{"formula": "monoclinic C8H6CuN8", "sg": "C2/c, No. 15", "xc": "DFT-HSE06", "calculated minimum vertical gap between the valence and conduction bands [eV]": 3.71}
{"formula": "monoclinic Nb1 O7 Si2 Sr1", "sg": "C2, No. 5", "xc": "DFT-r2SCAN", "calculated bandgap energy [eV]": 0.89}